Relaxed structures from a DFT study of these cases:
- N on O's site with added H near the interface of amorphous Al2O3 on amorphous In3GaZn2O8
- N on O's site near the interface of amorphous Al2O3 on amorphous In3GaZn2O8

They can include metastable forms and reference structures, such as a clean host or a free molecule. Learned potentials proposed many of the starting structures, and made any amorphous part.

A periodic cell (Al52Ga10HIn30NO157Zn20), relaxed in r2SCAN:
271
Lattice="11 0 0 0 11 0 0 0 26.1985" pbc="T T T"
O 7.532 9.479 0.248
O 0.321 10.075 0.21
In 8.227 3.528 0.396
O 5.525 7.166 0.605
In 2.546 3.743 0.651
Zn 6.923 0.246 0.805
Zn 3.58 0.346 0.775
O 9.227 5.188 0.991
Ga 5.721 5.279 1.034
O 5.965 3.202 1.145
In 3.452 7.46 1.095
In 9.39 9.11 1.081
O 1.302 7.742 1.153
O 3.846 5.22 1.418
In 0.091 6.028 1.412
Zn 0.035 2.401 1.639
O 9.162 2.248 1.709
O 3.263 9.678 1.734
O 3.284 2.03 1.93
Zn 1.326 9.725 1.967
O 1.03 3.967 2.265
O 5.851 0.12 2.429
O 9.451 7.492 2.406
O 0.855 0.78 2.59
O 8.868 10.517 2.584
O 6.543 5.641 2.724
Zn 8.48 5.713 2.711
In 5.332 2.13 2.794
O 3.929 7.27 3.153
Zn 4.121 5.195 3.421
Ga 2.339 1.522 3.495
Zn 8.866 2.732 3.537
Ga 10.321 0.072 3.565
O 0.571 6.503 3.604
In 4.286 9.448 3.561
O 0.263 9.43 3.66
O 7.157 1.968 3.941
O 9.453 4.505 4.016
Ga 10.212 7.734 4.118
In 7.278 10.705 4.148
O 4.715 3.536 4.21
O 6.165 8.928 4.193
O 3.553 0.349 4.29
In 0.651 4.426 4.317
Zn 2.306 7.116 4.28
In 6.453 6.887 4.527
O 10.047 1.524 4.615
O 2.648 5.279 4.813
O 1.771 2.562 4.912
O 8.565 7.14 5.012
O 2.935 8.702 5.225
Zn 1.187 9.495 5.427
O 8.902 10.18 5.547
In 6.326 2.872 5.637
O 6.9 4.981 5.628
O 10.866 8.086 5.916
O 6.397 0.478 6.005
Zn 4.363 0.438 6.05
In 8.981 4.992 6.082
In 3.161 3.866 6.17
O 5.159 6.874 6.174
O 0.121 4.856 6.309
In 9.188 1.061 6.492
Zn 1.182 1.605 6.589
O 4.516 2.32 6.581
O 8.138 2.96 6.761
In 8.911 8.41 6.825
O 1.123 10.663 6.918
Zn 0.395 6.565 7.103
In 3.898 8.168 7.081
Zn 5.937 5.491 7.264
O 10.606 2.074 7.543
O 4.384 10.184 7.57
O 9.383 6.436 7.691
O 2.143 2.853 7.778
O 1.777 7.766 7.907
O 4.22 4.698 7.959
O 7.223 8.714 7.963
In 6.491 10.741 8.025
Ga 0.909 9.478 8.287
O 8.408 0.542 8.387
In 4.048 2.523 8.661
O 6.007 1.727 8.909
In 7.817 2.825 8.864
O 6.878 4.907 8.878
O 10.176 9.193 8.941
In 0.386 3.087 9.142
O 4.516 7.827 9.128
Zn 8.691 5.652 9.331
O 3.448 0.921 9.821
O 9.452 3.892 9.801
In 4.012 9.94 9.785
In 4.711 5.379 9.893
Zn 2.17 7.53 9.862
In 6.648 8.038 9.86
O 1.859 9.625 9.877
In 9.36 0.142 10.176
O 6.129 10.066 10.199
O 0.006 1.334 10.371
O 1.777 4.016 10.365
Zn 1.727 0.554 10.576
O 4.597 3.378 10.626
O 8.52 7.19 10.605
Ga 10.112 8.153 10.553
O 0.448 6.953 10.693
O 7.963 1.702 10.834
Zn 5.91 1.75 10.895
O 3.162 6.409 11.04
O 6.013 6.42 11.156
Ga 3.003 3.147 11.547
O 9.848 9.653 11.662
In 1.312 5.461 11.923
O 3.848 9.413 11.922
In 9.103 2.993 11.957
O 2.223 1.631 12.146
In 4.575 7.391 12.33
Zn 7.768 6.416 12.378
Zn 5.736 10.218 12.358
O 10.924 3.749 12.532
O 5.396 1.047 12.565
O 7.84 4.479 12.715
O 6.434 8.479 12.684
O 2.888 4.393 12.866
Ga 0.759 1.761 13.234
O 9.897 1.368 13.255
Ga 10.551 9.858 13.383
In 2.568 9.432 13.587
O 0.66 8.374 13.727
N 1.081 10.953 13.864
O 0.693 5.72 13.972
O 3.485 7.537 14
O 5.431 3.508 14.14
O 8.426 7.003 14.119
Ga 5.854 1.64 14.226
Al 7.134 4.013 14.264
Al 10.959 4.189 14.258
O 7.602 2.303 14.47
Zn 3.741 4.28 14.493
In 7.217 8.632 14.612
O 0.982 2.843 14.738
O 6.352 10.568 14.708
H 0.841 0.046 14.852
O 9.422 9.959 14.867
Al 0.652 7.124 14.964
In 9.118 1.144 15.274
O 9.539 4.37 15.257
O 7.079 5.291 15.494
Al 8.817 6.013 15.685
O 3.098 9.396 15.67
Al 3.658 7.598 15.825
O 4.01 5.729 15.911
O 5.631 7.645 15.948
O 5.213 1.496 16.039
O 10.202 7.256 15.967
O 1.919 6.889 16.148
O 2.998 3.487 16.316
Al 9.765 8.933 16.336
Al 6.17 0.043 16.396
Al 1.231 2.603 16.52
Al 5.683 5.817 16.477
Al 2.007 10.361 16.568
O 10.403 2.078 16.71
Al 2.35 5.202 16.692
O 8.06 8.58 16.675
O 2.041 1.055 16.799
O 7.847 0.402 16.852
O 0.348 9.703 16.943
Al 4.523 2.828 17.014
O 0.675 4.342 16.979
Al 9.76 3.742 17.162
O 5.616 4.172 17.39
O 5.481 9.806 17.428
O 8.833 5.285 17.478
Al 6.538 8.253 17.497
O 8.033 2.931 17.736
O 3.797 7.745 17.861
Al 7.268 4.497 18.048
O 6.56 6.434 17.989
O 2.631 10.228 18.275
Al 7.894 1.312 18.355
O 2.507 5.321 18.445
Al 4.126 9.349 18.421
O 4.134 1.986 18.498
O 1.41 2.584 18.702
Al 0.761 9.624 18.734
Al 2.503 1.134 18.766
Al 1.039 4.398 19.027
Al 2.656 6.968 18.963
O 10.195 3.562 19.073
O 6.443 0.65 19.17
O 1.285 8.025 19.189
O 6.78 8.561 19.273
O 10.097 9.141 19.289
O 9.294 0.942 19.383
Al 10.838 1.913 19.449
O 0.016 5.802 19.443
O 0.787 0.254 19.502
Al 7.173 6.819 19.699
O 7.47 4.762 19.84
Al 9.396 5.063 19.886
Al 10.599 7.463 19.92
Al 5.033 1.563 19.998
O 8.881 6.841 20.045
O 4.502 9.375 20.184
Al 6.347 10.023 20.305
Al 9.415 10.413 20.275
O 3.275 0.9 20.467
O 3.396 6.814 20.555
O 1.798 4.327 20.868
O 5.896 6.411 20.882
O 5.878 2.852 20.977
O 7.924 10.26 21.096
O 0.41 1.949 21.203
Al 6.113 4.654 21.293
Al 4.8 7.778 21.33
Al 0.932 0.245 21.438
O 5.521 0.385 21.395
O 2.012 9.835 21.525
Al 3.738 10.48 21.52
O 9.796 4.654 21.587
Al 2.898 5.508 21.621
O 0.085 7.471 21.633
O 10.383 10.462 21.721
O 6.136 8.802 22
Al 1.322 3.125 22.065
O 4.319 4.597 22.195
Al 6.472 1.697 22.313
Al 1.646 8.177 22.383
Al 0.053 5.777 22.492
O 3.577 8.322 22.587
O 8.135 2.302 22.684
Al 7.512 9.599 22.68
O 7.144 4.865 22.815
O 1.835 6.322 22.776
Al 8.788 4.115 22.949
O 2.713 2.452 23.003
O 0.579 4.062 23.317
O 3.928 10.936 23.314
O 0.978 0.462 23.41
Al 10.418 10.033 23.416
Al 4.101 3.428 23.507
O 8.948 8.929 23.472
O 6.976 0.103 23.577
O 5.54 2.404 23.688
O 9.759 5.9 23.742
Al 2.604 0.902 23.882
O 0.708 8.842 23.859
O 4.957 6.458 24.051
Al 6.503 5.774 24.215
Al 4.09 7.923 24.212
Al 8.519 1.537 24.263
Al 9.199 7.395 24.407
Al 5.362 10.814 24.361
O 9.799 0.342 24.566
O 9.302 3.37 24.591
O 7.501 7.131 24.83
O 5.327 9.111 24.832
Al 0.034 3.858 24.96
O 3.964 3.399 25.296
O 2.761 8.042 25.343
Al 0.489 0.618 25.369
O 2.305 0.635 25.558
Al 5.645 2.597 25.588
O 6.545 4.617 25.56
Al 0.97 8.42 25.62
O 7.423 1.796 25.65
O 5.147 0.777 25.839
O 10.219 7.773 25.79
Al 6.501 8.222 25.827
O 0.412 2.34 25.867
O 0.993 4.958 25.959

A periodic cell (Al52Ga10HIn30NO157Zn20, charge +3, net moment 1 μB), relaxed in r2SCAN:
271
Lattice="11 0 0 0 11 0 0 0 26.1985" pbc="T T T"
O 0.297 10.04 0.225
O 7.537 9.462 0.252
In 8.219 3.478 0.455
O 5.55 7.159 0.624
In 2.564 3.76 0.655
Zn 6.896 0.208 0.816
Zn 3.551 0.354 0.762
Ga 5.745 5.276 1.043
O 9.242 5.126 1.056
In 3.476 7.464 1.083
In 9.389 9.096 1.09
O 5.979 3.167 1.17
O 1.321 7.711 1.154
O 3.867 5.229 1.41
In 0.103 6.002 1.419
Zn 0.061 2.446 1.636
O 3.268 9.68 1.728
O 9.202 2.226 1.772
O 3.289 2.042 1.911
Zn 1.334 9.691 1.952
O 1.057 3.994 2.291
O 9.469 7.467 2.399
O 5.863 0.101 2.468
O 0.865 0.799 2.582
O 8.876 10.498 2.636
Zn 8.481 5.717 2.736
In 5.321 2.112 2.823
O 6.547 5.632 2.766
O 3.99 7.285 3.151
Zn 4.153 5.231 3.389
Ga 10.349 0.112 3.546
Ga 2.337 1.547 3.472
In 4.356 9.512 3.518
Zn 8.937 2.719 3.599
O 0.585 6.499 3.65
O 0.246 9.433 3.614
O 7.19 1.988 3.921
O 9.523 4.505 4.102
Ga 10.211 7.737 4.104
O 4.721 3.57 4.222
Zn 2.348 7.163 4.248
In 7.329 10.734 4.197
O 3.624 0.442 4.255
O 6.185 8.977 4.278
In 0.688 4.441 4.37
In 6.425 6.925 4.538
O 10.095 1.501 4.705
O 2.64 5.334 4.819
O 1.791 2.586 4.907
O 8.547 7.137 4.999
O 3.014 8.758 5.181
Zn 1.231 9.471 5.306
In 6.444 2.84 5.652
O 6.868 4.955 5.693
O 8.892 10.229 5.677
O 10.882 8.088 5.873
Zn 4.381 0.506 6.021
O 6.417 0.556 6.027
In 3.317 3.868 6.006
In 8.95 5.058 6.072
O 5.198 6.952 6.252
Zn 1.319 1.583 6.617
O 4.617 2.383 6.617
O 0.128 4.758 6.593
In 9.378 1.032 6.651
O 8.306 2.956 6.797
In 8.895 8.457 6.849
O 1.208 10.668 6.76
Zn 0.407 6.626 7.066
In 3.94 8.306 7.085
Zn 5.868 5.492 7.279
O 2.19 3.049 7.622
O 9.337 6.477 7.617
O 4.36 10.341 7.597
O 1.845 7.796 7.825
O 10.854 1.755 7.924
O 7.155 8.816 7.984
In 6.466 10.838 8.037
O 4.198 4.78 8.067
Ga 0.927 9.484 8.117
O 8.375 0.657 8.536
In 4.03 2.646 8.636
In 0.397 3.646 8.592
O 10.196 9.084 8.627
In 7.764 2.854 8.844
O 6.822 4.842 8.915
O 5.933 1.791 9.009
Zn 8.529 5.772 9.202
O 4.351 8.122 9.245
O 9.505 4.078 9.602
O 3.108 1.16 9.696
Zn 2.308 7.613 9.764
O 1.731 9.805 9.752
In 3.886 10.233 9.812
In 6.553 8.229 9.88
In 4.827 5.295 9.994
Zn 1.29 0.724 10.198
Ga 10.139 8.196 10.28
O 6.076 10.259 10.275
O 8.502 7.296 10.398
In 9.034 0.293 10.454
O 1.416 3.928 10.485
O 0.545 7.074 10.606
O 4.41 3.366 10.744
O 10.627 1.532 10.928
Zn 5.864 1.927 10.997
O 7.872 2.06 10.956
O 3.211 6.364 11.014
O 6.045 6.526 11.115
O 9.748 9.611 11.435
Ga 2.74 2.937 11.498
In 9.317 3.417 11.607
In 1.434 5.574 11.854
O 3.777 9.59 11.916
O 2.005 1.332 12.032
Zn 7.942 6.654 12.212
In 4.53 7.545 12.213
Zn 5.678 10.343 12.491
O 5.392 1.199 12.687
O 8.224 4.789 12.748
O 6.31 8.55 12.682
Ga 0.349 1.524 12.777
O 2.658 4.138 12.94
O 10.699 3.221 13.17
Ga 9.944 9.403 13.36
O 10.155 0.336 13.47
O 8.831 7.835 13.479
In 2.545 9.582 13.573
O 0.369 5.846 13.664
O 3.379 7.574 13.864
O 0.647 8.711 13.859
O 5.837 3.748 14.135
Zn 4.051 4.337 14.146
Ga 6.094 1.877 14.221
Al 7.639 4.191 14.341
O 7.891 2.34 14.448
N 2.387 0.688 14.467
Al 10.849 4.373 14.485
O 1.422 1.592 14.599
In 7.206 8.563 14.589
O 6.432 10.508 14.667
Al 0.654 7.174 14.791
H 3.23 1.022 14.951
O 9.251 9.762 15.164
In 9.168 0.884 15.293
O 9.323 4.444 15.392
O 7.237 5.67 15.373
O 3.086 9.351 15.644
O 4.07 5.662 15.7
Al 3.634 7.561 15.697
O 5.294 1.495 15.937
O 0.88 4.192 15.915
O 1.941 6.785 15.908
O 10.276 7.143 15.926
O 5.613 7.637 15.893
O 3.085 3.321 16.218
Al 8.787 6.158 16.213
Al 6.153 10.978 16.329
Al 1.341 2.472 16.42
Al 2.424 5.078 16.393
Al 5.723 5.79 16.353
O 10.442 2.117 16.522
Al 9.81 8.782 16.503
Al 1.987 10.263 16.6
O 8.152 7.995 16.745
O 7.814 0.289 16.885
O 2.063 0.951 16.955
Al 4.567 2.757 16.98
O 0.366 9.607 16.991
Al 9.498 3.511 17.2
O 5.666 4.128 17.201
O 5.488 9.726 17.376
Al 6.507 8.14 17.492
O 8.785 5.147 17.7
O 7.905 2.819 17.78
O 3.77 7.635 17.766
O 6.476 6.319 17.997
Al 7.131 4.415 18.172
O 2.304 5.228 18.183
O 2.632 10.09 18.298
Al 7.826 1.175 18.396
Al 4.131 9.23 18.388
O 4.173 1.963 18.489
O 1.392 2.616 18.578
Al 2.511 1.101 18.769
Al 2.615 6.839 18.849
Al 0.82 9.555 18.785
O 10.181 3.469 18.968
O 1.255 7.9 19.14
O 6.391 0.544 19.186
Al 1.107 4.325 19.2
O 6.756 8.487 19.241
O 9.296 0.865 19.336
O 10.103 9.08 19.257
Al 10.843 1.842 19.421
O 0.812 0.236 19.465
O 0.013 5.693 19.459
Al 7.14 6.763 19.725
Al 9.36 4.989 19.843
O 7.412 4.681 19.904
Al 10.591 7.385 19.909
Al 5.02 1.5 20.025
O 8.866 6.77 19.974
O 4.482 9.29 20.154
Al 6.314 9.937 20.327
Al 9.402 10.339 20.263
O 3.26 0.863 20.45
O 3.387 6.678 20.438
O 1.869 4.234 20.864
O 5.871 6.349 20.896
O 5.863 2.781 21
O 0.432 1.934 21.145
O 7.909 10.194 21.076
Al 4.767 7.714 21.285
Al 0.933 0.213 21.436
O 5.484 0.311 21.399
Al 6.077 4.59 21.358
O 1.993 9.77 21.465
Al 3.723 10.422 21.504
O 9.773 4.596 21.551
Al 2.915 5.472 21.63
O 0.044 7.432 21.617
O 10.381 10.427 21.689
O 6.121 8.744 21.952
Al 1.33 3.061 22.095
O 4.318 4.552 22.217
Al 6.469 1.619 22.348
Al 1.611 8.134 22.369
Al 0.014 5.736 22.48
O 3.55 8.219 22.543
O 8.131 2.261 22.696
O 1.799 6.271 22.727
Al 7.487 9.548 22.677
O 7.129 4.822 22.842
O 2.72 2.416 23.022
Al 8.776 4.085 22.952
O 0.98 0.445 23.335
O 0.553 4.023 23.298
O 3.895 10.86 23.305
Al 10.404 10.009 23.397
Al 4.107 3.386 23.539
O 8.939 8.9 23.458
O 6.934 0.052 23.55
O 5.537 2.352 23.708
O 9.724 5.861 23.715
O 0.699 8.819 23.843
Al 2.588 0.85 23.872
O 4.944 6.403 24.074
Al 6.502 5.743 24.243
Al 4.084 7.876 24.192
Al 8.556 1.554 24.29
Al 9.194 7.366 24.402
Al 5.337 10.773 24.359
O 9.815 0.321 24.553
O 9.297 3.344 24.602
O 7.497 7.111 24.825
O 5.326 9.065 24.806
Al 0.032 3.822 24.96
O 3.977 3.369 25.318
O 2.756 8.018 25.323
Al 0.465 0.584 25.405
O 2.272 0.573 25.539
Al 5.651 2.555 25.611
O 6.567 4.597 25.596
Al 0.965 8.382 25.613
O 7.434 1.756 25.669
O 5.139 0.735 25.845
O 10.221 7.734 25.784
Al 6.508 8.205 25.822
O 0.401 2.309 25.869
O 0.989 4.927 25.951

A periodic cell (Al52Ga10HIn30NO157Zn20, charge +4), relaxed in r2SCAN:
271
Lattice="11 0 0 0 11 0 0 0 26.1985" pbc="T T T"
O 0.299 10.031 0.232
O 7.541 9.45 0.278
In 8.241 3.45 0.474
In 2.578 3.77 0.652
O 5.57 7.154 0.654
Zn 6.873 0.189 0.816
Zn 3.555 0.355 0.762
O 9.24 5.107 1.088
Ga 5.763 5.269 1.05
In 3.494 7.462 1.097
In 9.397 9.094 1.106
O 6.002 3.164 1.188
O 1.337 7.703 1.164
O 3.885 5.227 1.428
In 0.097 6.01 1.393
Zn 0.079 2.447 1.626
O 3.28 9.684 1.743
O 9.226 2.216 1.82
O 3.317 2.043 1.919
Zn 1.346 9.682 1.944
O 1.074 4 2.283
O 9.483 7.455 2.413
O 5.873 0.095 2.498
O 0.877 0.807 2.593
O 8.896 10.482 2.684
In 5.354 2.112 2.837
O 6.548 5.621 2.802
Zn 8.486 5.708 2.759
O 4.015 7.294 3.178
Zn 4.188 5.22 3.397
Ga 2.36 1.548 3.461
In 4.378 9.528 3.523
Ga 10.379 0.115 3.559
O 0.262 9.426 3.61
Zn 8.986 2.685 3.653
O 0.616 6.511 3.676
O 7.225 1.964 3.957
O 9.558 4.485 4.133
Ga 10.227 7.735 4.112
O 4.745 3.551 4.245
In 7.349 10.725 4.23
O 3.61 0.437 4.294
In 0.724 4.461 4.345
Zn 2.387 7.168 4.279
O 6.189 8.985 4.324
In 6.423 6.931 4.552
O 10.147 1.459 4.79
O 2.675 5.334 4.841
O 1.811 2.604 4.892
O 8.551 7.118 5.01
O 3.05 8.775 5.23
Zn 1.264 9.464 5.276
In 6.491 2.807 5.689
O 6.878 4.916 5.74
O 8.86 10.206 5.747
O 10.89 8.094 5.884
Zn 4.393 0.53 6.042
In 3.351 3.846 6
O 6.406 0.537 6.072
In 8.961 5.035 6.08
O 5.248 6.986 6.309
Zn 1.313 1.586 6.532
O 0.168 4.744 6.629
In 9.459 0.945 6.742
O 4.659 2.399 6.668
O 1.019 10.689 6.697
O 8.387 2.897 6.827
In 8.865 8.425 6.87
Zn 0.414 6.627 7.043
In 3.995 8.364 7.127
Zn 5.854 5.474 7.295
O 2.223 2.982 7.616
O 9.338 6.452 7.612
O 4.295 10.444 7.692
O 1.873 7.781 7.812
O 7.131 8.838 8.041
Ga 0.913 9.428 8.04
O 10.966 1.714 8.082
O 4.189 4.789 8.117
In 6.466 10.862 8.093
O 8.422 0.644 8.626
In 0.445 3.725 8.567
O 10.209 9.014 8.601
In 4.047 2.66 8.677
In 7.794 2.832 8.856
O 6.844 4.806 8.926
O 5.938 1.789 9.043
Zn 8.514 5.784 9.2
O 4.295 8.186 9.298
Zn 1.061 0.914 9.603
O 9.536 4.091 9.586
O 1.689 10.041 9.588
Zn 2.385 7.474 9.702
In 3.784 10.317 9.881
O 2.954 1.407 10.038
In 4.916 5.275 10.025
In 6.553 8.306 9.955
Ga 10.187 8.162 10.263
O 5.991 10.328 10.308
O 8.531 7.298 10.398
O 1.456 3.893 10.47
In 9.073 0.31 10.585
O 0.627 7.061 10.585
O 4.522 3.383 10.777
O 10.739 1.541 10.94
Zn 5.916 1.922 11.045
O 7.911 2.076 10.991
O 3.263 6.298 11.04
O 6.075 6.569 11.112
Ga 2.808 2.853 11.403
O 9.796 9.569 11.42
In 9.293 3.517 11.59
In 1.48 5.513 11.861
O 3.737 9.612 11.928
Zn 7.939 6.686 12.203
In 4.524 7.561 12.199
O 2.079 1.198 12.48
Zn 5.642 10.376 12.576
O 5.312 1.237 12.729
O 8.185 4.831 12.739
O 6.298 8.587 12.653
Ga 0.179 1.511 12.77
O 2.66 3.988 12.906
O 10.672 3.259 13.118
O 9.861 0.374 13.315
Ga 9.896 9.407 13.355
O 8.798 7.85 13.491
O 0.384 5.851 13.639
In 2.529 9.534 13.584
O 0.615 8.732 13.849
N 2.357 0.92 13.855
O 3.389 7.564 13.864
H 3.187 1.468 14.111
O 5.815 3.8 14.119
Ga 6.069 1.944 14.236
Zn 4.003 4.32 14.164
Al 7.621 4.23 14.338
O 7.863 2.382 14.447
O 1.248 1.469 14.534
Al 10.828 4.386 14.463
In 7.166 8.531 14.598
O 6.422 10.482 14.662
Al 0.627 7.184 14.78
O 9.307 9.789 15.172
In 9.097 0.886 15.285
O 9.308 4.473 15.36
O 7.22 5.705 15.363
O 3.036 9.386 15.616
O 4.048 5.667 15.699
Al 3.613 7.564 15.71
O 5.299 1.502 15.923
O 0.88 4.173 15.863
O 1.918 6.788 15.888
O 10.258 7.152 15.918
O 5.584 7.643 15.892
O 3.086 3.311 16.124
Al 8.775 6.163 16.209
Al 1.331 2.421 16.275
Al 6.124 10.973 16.32
Al 2.401 5.073 16.374
Al 5.705 5.791 16.35
O 10.427 2.122 16.451
Al 9.805 8.792 16.518
Al 1.966 10.274 16.622
O 8.134 8.015 16.728
O 7.785 0.276 16.88
O 2.098 0.964 16.89
Al 4.548 2.753 16.956
O 0.362 9.604 17.012
Al 9.493 3.495 17.197
O 5.657 4.124 17.179
O 5.464 9.723 17.372
Al 6.495 8.144 17.497
O 8.772 5.133 17.679
O 3.734 7.65 17.746
O 7.896 2.803 17.765
O 6.464 6.321 17.987
Al 7.121 4.401 18.161
O 2.297 5.213 18.161
O 2.625 10.108 18.298
Al 7.815 1.162 18.396
Al 4.117 9.233 18.399
O 4.168 1.977 18.474
O 1.385 2.59 18.602
Al 2.509 1.114 18.751
Al 2.604 6.824 18.843
Al 0.811 9.545 18.803
O 10.168 3.45 18.956
O 1.252 7.89 19.144
O 6.378 0.536 19.184
Al 1.111 4.302 19.195
O 6.748 8.482 19.242
O 9.291 0.852 19.328
O 10.093 9.064 19.258
Al 10.842 1.83 19.434
O 0.801 0.222 19.475
O 0.015 5.672 19.455
Al 7.136 6.752 19.721
Al 9.357 4.973 19.844
O 7.404 4.674 19.892
Al 10.588 7.367 19.91
Al 5.014 1.503 20.019
O 8.864 6.754 19.959
O 4.475 9.284 20.159
Al 6.31 9.933 20.335
Al 9.399 10.329 20.266
O 3.266 0.862 20.433
O 3.389 6.664 20.424
O 1.877 4.221 20.859
O 5.872 6.345 20.899
O 5.859 2.778 21
O 7.906 10.187 21.08
O 0.425 1.92 21.16
Al 4.763 7.708 21.285
Al 0.926 0.201 21.448
O 5.481 0.311 21.401
Al 6.074 4.585 21.362
O 1.999 9.768 21.477
Al 3.725 10.432 21.501
O 9.767 4.586 21.552
Al 2.916 5.464 21.626
O 0.04 7.421 21.617
O 10.377 10.409 21.695
O 6.114 8.742 21.955
Al 1.338 3.05 22.093
O 4.319 4.552 22.225
Al 6.466 1.616 22.347
Al 1.612 8.12 22.373
Al 0.013 5.723 22.48
O 3.548 8.186 22.55
O 8.13 2.25 22.698
O 1.796 6.257 22.723
Al 7.486 9.538 22.682
O 7.13 4.813 22.845
O 2.726 2.405 23.027
Al 8.774 4.068 22.955
O 0.554 4.01 23.293
O 3.898 10.848 23.309
O 0.979 0.431 23.352
Al 10.398 9.989 23.403
Al 4.11 3.382 23.544
O 8.934 8.882 23.469
O 6.941 0.046 23.558
O 5.541 2.348 23.715
O 9.732 5.846 23.725
O 0.696 8.801 23.85
Al 2.592 0.839 23.877
O 4.952 6.39 24.112
Al 4.091 7.864 24.199
Al 8.549 1.533 24.29
Al 6.511 5.727 24.254
Al 9.203 7.349 24.414
Al 5.341 10.764 24.363
O 9.809 0.302 24.558
O 9.295 3.33 24.608
O 7.508 7.092 24.845
O 5.337 9.055 24.815
Al 0.032 3.809 24.952
O 3.987 3.366 25.328
O 2.768 8.016 25.337
Al 0.465 0.574 25.393
O 2.275 0.567 25.546
Al 5.667 2.56 25.616
O 6.576 4.576 25.606
Al 0.976 8.373 25.617
O 7.443 1.743 25.686
O 10.232 7.713 25.804
Al 6.518 8.192 25.831
O 5.149 0.729 25.853
O 0.396 2.297 25.868
O 0.988 4.917 25.947
